DFT results

[DD-RSH-CAM] rhombohedral BaTiO3 (space group R3m), K on Ti's site (remark: this charge state isn't settled): distance from the K atom to its nearest neighbour, O (charge +1) = 2.36 Å, displacement of the K atom from the lattice site (charge +1) = 0.48 Å, distance from the K atom to its nearest neighbour, O (charge -1) = 2.36 Å, displacement of the K atom from the lattice site (charge -1) = 0.40 Å, distance from the K atom to its nearest neighbour, O (charge -3) = 2.33 Å, displacement of the K atom from the lattice site (charge -3) = 0.14 Å
[DFT-HSE06] orthorhombic perovskite lead zirconate (space group Pbam), K at the Zr position (remark: this charge state isn't settled): distance from the K atom to its nearest neighbour, O (charge +3) = 2.54 Å, displacement of the K atom from the lattice site (charge +3) = 0.38 Å, distance from the K atom to its nearest neighbour, O (charge -1) = 2.46 Å, displacement of the K atom from the lattice site (charge -1) = 0.59 Å, distance from the K atom to its nearest neighbour, O (charge -3) = 2.38 Å, displacement of the K atom from the lattice site (charge -3) = 0.32 Å